{"compound": "SrCa2YTe4", "space_group": "P2/m", "method": "r2SCAN meta-GGA", "cell volume per atom [A^3/atom]": 32.5}
{"compound": "Hf2TaSe3Te3", "space_group": "P3m1", "method": "HSE06 hybrid DFT", "D(E) averaged from about 0.2 eV below to about 0.2 eV above E_F [states/eV per atom]": 0.308}
{"compound": "NaClF", "space_group": "I4/mmm", "system": "(110) biaxial strain, ε = +1.6%", "method": "PBEsol+D3(BJ)", "hole effective mass (harmonic mean over directions) [m0]": 1.790}
{"compound": "La2Cu2S5", "space_group": "P42/m", "method": "HSE06 hybrid DFT", "cell volume per atom [A^3/atom]": 22.2}
{"compound": "TaGe", "space_group": "P213", "method": "HSE06 hybrid DFT", "computed energy band gap [eV]": 0.00}
{"compound": "CrMoCN", "space_group": "P3m1", "system": "(0001) biaxial strain, ε = +2%", "method": "DFT (PBEsol)", "lattice strain perpendicular to the (0001) planes [%]": -0.905}
{"compound": "Y3Ga2PbGe", "space_group": "Cm", "method": "mBEEF", "D(E) averaged from about 0.2 eV below to about 0.2 eV above E_F [states/eV per atom]": 0.562}
{"compound": "MoMn2Al5", "space_group": "I4/mmm", "system": "-4.5% [100] uniaxial strain", "method": "optB86b-vdW", "D(E) averaged from about 0.2 eV below to about 0.2 eV above E_F [states/eV per atom]": 0.578, "spin polarization ratio near the Fermi energy [%]": -0.97, "largest atomic spin magnetic moment [Bohr magnetons]": 2.186}